Computed values

r2SCAN predicts that Hf7Ir2Te2 [Imm2] has a ΔE_f of -0.69 eV atom⁻¹.
r2SCAN predicts that LiMgCdGaO4 [Pc] has a ΔE_f of -2.12 eV atom⁻¹.